We ran PBEsol on MgC2 in P42/mnm (-0.8% biaxial strain in the (110) plane) (remark: without LO-TO splitting) and found that its ω_max(Γ) is 1963 cm^-1.
When GaAlIn₂NAs₃ in Cm is calculated with PBEsol (remark: without LO-TO splitting), the ω_max(Γ) is 595 cm^-1.